DFT results

- a shorted capacitor of polar (Pca21) ZrO2 (111) between Ru(0001) electrodes, 6 cation planes thick, hcp Ru strained to fit the film, abrupt single-domain model, polarization counted from cubic fluorite, with 1 O removed for each outermost cation at its top interface, polarized away from the top interface: RPBE on r2SCAN+rVV10 geometries (remark: not checked against measurements; includes any change in the interface's reconstruction) O extraction energy from the stoichiometric interface (μ_O from O2 at 0 K, no correction applied) 3.33 eV per O removed
- zero-bias junction of FE ZrO2(001) (Pca2_1) with Ti-terminated TiN(111) on both sides, 8 cation planes thick, rock-salt TiN strained to fit the film, abrupt single-domain model, polarization counted from cubic fluorite, with 1 O removed for each outermost cation at its top interface, polarized toward the top interface: PBEsol with a finer k-mesh on r2SCAN+rVV10 geometries (remark: not checked against measurements; the film became distorted at an interface; includes any change in the interface's reconstruction) O extraction energy from the stoichiometric interface (μ_O from O2 at 0 K, no correction applied) 5.22 eV per O removed